Simulation summary

[PBEsol+DMFT] RuCo₂Ga (Fm3̄m, no. 225): calculated band gap = 0.0 eV
[HSE12] hexagonal Pd₂Ge, shear strain of +5.4% between the [0001] and [112̄0] directions: calculated band gap = 0.0 eV
[revM11] AlBNAs (R3m, no. 160), under biaxial strain of -1% in the (112̄0) plane: calculated band gap = 5.5 eV
[DD-RSH-CAM] Sr₃Ga₃Ge₂SbO₁₄ (P321, no. 150), under biaxial strain of +3% in the (0001) plane: calculated band gap = 6.9 eV
[LDA] Pb₂CdSeTe₂ (Imm2, no. 44): calculated band gap = 0.0 eV
[PBEsol] BaMgTe₂ (R3m, no. 160): calculated band gap = 1.3 eV
[LDA] Nb₂Ta (C2/m, no. 12), under uniaxial strain of +1.5% in the [100] direction, other dimensions fixed: calculated band gap = 0.0 eV
[DSH] CsRbBi₂S₄ (C2, no. 5): calculated band gap = 3.3 eV
[HSE06] Ir₃Sn₂Pb (R32, no. 155): calculated band gap = 0.0 eV
[r2SCAN] PdPt₂Bi₂ (R3̄m, no. 166): calculated band gap = 0.0 eV
[HSE06] Mg5ZnO6 (P-6m2), +2% biaxial strain in the (11-20) plane, other dimensions held: calculated band gap = 4.2 eV
[mBEEF] Tl₂Sn₂S₃ (C2/m, no. 12): calculated band gap = 0.5 eV
[LC-ωPBE] MgZrN2 (R-3m): calculated band gap = 6.9 eV
[OFR2] ScAuAg (I4mm), +1% uniaxial strain along [110]: calculated band gap = 0.0 eV
[HSE06] Mg₃Ge₂ZnO₆ (Pm, no. 6), using the Mg₃Sn₂ZnO₆ cell parameters: calculated band gap = 3.2 eV
[TPSSh] CdBi₂HfO₆ (R3, no. 146), using the MgBi₂HfO₆ cell parameters: calculated band gap = 3.7 eV
[PBEsol] YGa4AlN6 (P3m1): calculated band gap = 1.9 eV
[GW (G₀W₀@HSE06)] ZnO (P3m1), +1.2% biaxial strain in the (0001) plane: calculated band gap = 2.9 eV; vs experiment: unstrained ZnO (P63mc): band gap = 3.2 eV (300 K)
[HSEsol] PrAuGe (P6₃mc, no. 186): calculated band gap = 0.0 eV
[PBEsol] B₄N₂PAs (R3m, no. 160), +1.6% axial strain in the [112̄0] direction: calculated band gap = 0.0 eV
[LDA] CsKPbF6 (P3m1), -1% biaxial strain in the (0001) plane: calculated band gap = 3.5 eV
[DD-r2SCANH] BeAg₂PbS₄ (I4̄, no. 82): calculated band gap = 0.9 eV
[HISS] GaSb (gallium(III) antimonide), shear strain of +2.4% between the [001] and [110] directions: calculated band gap = 1.0 eV; vs experiment: unstrained GaSb (zincblende, F-43m): band gap = 0.73 eV (300 K)
[rev-vdW-DF2] Cd₃ZnTe₄ (P4̄3m, no. 215): calculated band gap = 0.6 eV
[r2SCAN] HgPb2Br4 (C2/m): calculated band gap = 1.9 eV
[HSE06] GeC (germanium carbide) (P4₂/mnm, no. 136): calculated band gap = 3.0 eV
[r2SCAN] InAl₂N₃ (P3̄m1, no. 164), at 3 GPa: calculated band gap = 3.3 eV
[HISS] Mg₂AlSi (Amm2, no. 38), using the Mg₂GaSi cell parameters: calculated band gap = 0.0 eV
[r2SCAN] Pt₂B (P4/mmm, no. 123): calculated band gap = 0.0 eV
[HISS] InAlWO₆ (P3̄1c, no. 163): calculated band gap = 4.8 eV
[r2SCAN] MgBe₂As₂ (P3̄m1, no. 164): calculated band gap = 0.8 eV
[PBE0-1/3] Sr2PtO4 (Cmmm): calculated band gap = 4.2 eV